BaGa2H2 in P-3m1, -3% uniaxial strain along [0001] by DFT-r2SCAN (remark: without LO-TO splitting) => top zone-centre optical mode 1492 1/cm